Calculated properties

CO2 (P42/mnm), at 4 GPa / HSE06+D3 / change in volume: -21.79 %
Ga7AlTe2Se6 (P3m1), at 4 GPa / HSE06+D3 / change in volume: -10.87 %
Fe3CoPdMn (P3m1), at 5 GPa / DFT (r2SCAN) / change in volume: -3.082 %
CsCdCoH6 (P312), at 3 GPa / hybrid DFT (HSE06) / change in volume: -7.894 %